Na3LiH4 (space group Pm-3m) | PBEsol | D_calc 1.331 g/cm3 | mean nearest-neighbour distance 2.318 angstrom | unit cell dimension a 4.637 angstrom | mean Li–neighbor distance (6 nearest neighbors) 2.318 angstrom | mean Na–neighbor distance (6 nearest neighbors) 2.318 angstrom